{"formula": "Ti3WNi2", "sg": "P4/mmm", "case": "(101) surface, 11.7 Å film", "xc": "r²SCAN", "mean distance to the nearest neighbour [Å]": 2.553, "distance between the film's outermost nuclei [Å]": 10.39, "shortest distance between two atoms [Å]": 2.466}
{"formula": "Ta3W", "sg": "P4/mmm, #123", "case": "N_i^×, 32-atom host supercell, W-rich regime", "xc": "HSE", "remark": "doubtful: it includes the strain energy of another functional's geometry", "defect formation energy [eV]": -2.28}
{"formula": "Sn7Ge4Si", "sg": "P3m1, #156", "case": "V_Ge^× (site 3 of 4), cell size N_atoms = 36", "xc": "optB86b-vdW", "density of states within about 0.4 eV of the Fermi level [states/eV per atom]": 0.254}
{"formula": "Ga2AlNP2", "sg": "I-4m2, #119", "case": "(1 0 0) facet, film thickness 3.6 Å", "xc": "GGA-PBEsol", "calculated smallest direct gap [eV]": 1.152}
{"formula": "Pt2Ni12Ge7", "sg": "P-6", "case": "Si substituting for Ge (site 1 of 3), 1 in 14", "xc": "r²SCAN", "density of states within about 0.4 eV of the Fermi level [states/eV per atom]": 0.432}
{"formula": "Hf2Si", "sg": "P-62m", "xc": "TM", "volume [Å³/atom]": 18.5}
{"formula": "TlAlPo2", "sg": "I4/mcm, #140", "xc": "vdW-DF-cx", "bulk modulus [GPa]": 28}
{"formula": "Ta3W2Mo", "sg": "P3m1, #156", "case": "(11-20) facet, film thickness 9.1 Å", "xc": "HSE", "remark": "doubtful", "density of states within about 0.2 eV of the Fermi level [states/eV per atom]": 0.629}
{"formula": "Mg3Y4Bi", "sg": "R-3m, #166", "xc": "r²SCAN+SOC", "calculated band gap [eV]": 0.00}
{"formula": "Y3RhIn2Al3", "sg": "P-62m, #189", "xc": "r²SCAN+SOC", "remark": "doubtful", "density of states within about 0.2 eV of the Fermi level [states/eV per atom]": 0.359}
{"formula": "SrEuMg2Bi4", "sg": "Cmcm, #63", "xc": "r²SCAN", "largest spin moment on one atom [μB]": 6.941, "energy of mixing from EuMgBi2 and SrMgBi2 in the I4/mmm structure [meV/atom]": 1.994}
{"formula": "CdCN2 (cadmium carbodiimide)", "sg": "R-3m, #166", "case": "(11-20) facet, film thickness 8.8 Å", "xc": "r²SCAN+D3(BJ)", "electron affinity [eV]": 2.54}
{"formula": "AgMn2AsTe4", "sg": "I-42m, #121", "xc": "r²SCAN", "remark": "not the ground state", "energy of formation [eV/atom]": -0.23}
{"formula": "Ba4SbS2", "sg": "P21/m, #11", "case": "Ba_i^×, pure-element reservoirs, 28-atom supercell", "xc": "GGA-PBEsol", "defect formation energy [eV]": 1.93}
{"formula": "CaPtAs", "sg": "Pmc21", "case": "(110) surface, 11.7 Å film", "xc": "GGA-PBEsol", "ionization energy [eV]": 3.80}
{"formula": "ZrSeTe", "sg": "P21/m, #11", "case": "atomically thin sheet, 2-layer", "xc": "HSE06+D3(BJ)", "electron affinity [eV]": 4.98}
{"formula": "HfTiSnS6", "sg": "P3m1, #156", "case": "V_Hf^×, pure-element reservoirs, 36-atom supercell", "xc": "PET-OMat-S+D3(BJ) (machine-learned potential)", "defect formation energy [eV]": 8.60}
{"formula": "ZnCd3Se4", "sg": "Amm2", "xc": "HSE", "volume [Å³/atom]": 28.9}
{"formula": "Ga3B2P3Sb2", "sg": "R3m", "case": "(11-20) surface, 7.5 Å film", "xc": "HSE", "ionization energy [eV]": 5.26}
{"formula": "Ca5Zn4Ga", "sg": "P4/mmm, #123", "xc": "DFT-LDA", "density of states within about 0.2 eV of the Fermi level [states/eV per atom]": 0.644}
{"formula": "Rb2NaErF6", "sg": "Fm-3m", "xc": "GGA-PBEsol", "largest spin moment on one atom [μB]": 2.882}
{"formula": "TiSn3S8", "sg": "P2/m, #10", "case": "atomically thin sheet, 2-layer", "xc": "r²SCAN", "hole mass (harmonic mean over directions) [m_e]": 0.342}
{"formula": "Sr4Al2InPbBi8", "sg": "Pmm2, #25", "xc": "r²SCAN", "mean distance from Pb to its 12 nearest neighbours [Å]": 3.570}
{"formula": "RuNiAl12", "sg": "Amm2, #38", "xc": "DFT-LDA", "density of states within about 0.4 eV of the Fermi level [states/eV per atom]": 0.406}
{"formula": "RbWCl6", "sg": "R-3m, #166", "xc": "GGA-PBEsol", "remark": "doubtful: the cells may be in different spin or electronic states, so their differences needn't come from the stated change", "density of states within about 0.4 eV of the Fermi level [states/eV per atom]": 0.870}
{"formula": "ZrPdTe4", "sg": "P-3m1, #164", "case": "Te_i^×, pure-element reservoirs, 24-atom supercell", "xc": "DFT-LDA", "remark": "doubtful: it includes the strain energy of another functional's geometry", "defect formation energy [eV]": 1.74}
{"formula": "CrPt4PdP", "sg": "P4/mmm, #123", "case": "P_i^×, cell size N_atoms = 28", "xc": "PBEsol+DMFT", "largest lasting moment of a d shell in the paramagnet [μB]": 3.962, "largest instantaneous moment of a d shell [μB]": 4.109}
{"formula": "SrLa2P", "sg": "R3m, #160", "case": "(11-20) facet, film thickness 4.1 Å", "xc": "r²SCAN", "density of states within about 0.2 eV of the Fermi level [states/eV per atom]": 1.568}
{"formula": "BaMg2AuZn", "sg": "I4mm, #107", "xc": "r²SCAN", "density of states within about 0.4 eV of the Fermi level [states/eV per atom]": 0.621}
{"formula": "InPd4Sb3", "case": "(010) surface slab, roughly 11 angstroms thick, using the ordered phase's crystallographic axes, outermost antimony atoms replaced by arsenic", "xc": "GGA-PBEsol", "mean distance to the nearest neighbour [Å]": 2.588, "height between the outermost atoms [Å]": 10.19, "distance from a replaced site to the nearest atom of the rest of the film [Å]": 2.382}
{"formula": "Sn2Si4C5Ge", "sg": "P2, #3", "case": "Ge_Sn^×, cell size N_atoms = 24", "xc": "GGA-PBEsol", "calculated widest gap near the Fermi level [eV]": 0.286, "calculated gap between filled and empty levels [eV]": 0.286}
{"formula": "Ba2CrNbO6", "sg": "Fm-3m, #225", "xc": "PBEsol+SOC", "remark": "not the ground state", "net moment [μB/atom]": 0.30}